DFT results

When Sr$_{5}$In$_{6}$ (P$\bar{6}$m2, no. 187) is calculated with r2SCAN meta-GGA, the distance between nearest indium atoms is 2.96 Å and the NN Sr–In separation is 3.24 Å.
We ran r2SCAN meta-GGA on LaY$_{12}$Co$_{6}$ (Im$\bar{3}$, no. 204) and found that its μ$_{0M}$ is 0.067 T and its P(E$_{F}$) is 29 %.
When YMoN$_{3}$ (Ama2, no. 40) is calculated with r2SCAN meta-GGA, the cell volume per atom is 14.6 Å³/atom.
We ran r2SCAN meta-GGA on La$_{2}$Al$_{3}$Si (Pmm2, no. 25) and found that its average Bader volume of La is 24.5 Å3, its average Bader volume of Al is 21.5 Å3 and its average Bader volume of Si is 32.9 Å3.
When SrPt$_{2}$AlSi (I$\bar{4}$m2, no. 119) is calculated with r2SCAN meta-GGA, the density of states at the Fermi level with spin-orbit coupling is 0.46 per eV per atom.
We ran r2SCAN+U on monoclinic VHfSrO5 (C2/c, no. 15) and found that its hole mass along the b-axis is 2.8 mₑ, its effective mass of holes in a direction inclined at 17° to [101] is 3.1 mₑ and its effective mass of holes in a direction inclined at 12° to [10$\bar{1}$] is 9.2 mₑ.
When Sr2IrPt3Sn4 (P-4m2) is calculated with r2SCAN meta-GGA, the formation energy from the elements is -0.76 eV per atom.
When 6H-Ba$_{3}$SmRu$_{2}$O$_{9}$ is calculated with r2SCAN meta-GGA, the shear modulus μ is 47.4 GPa, the Young's modulus (Y) is 126 GPa, the Poisson's coefficient ν is 0.33, the calculated density is 6.71 g/cm³, the bulk modulus (K) is 127 GPa and the elastic anisotropy index Aᵁ is 0.35.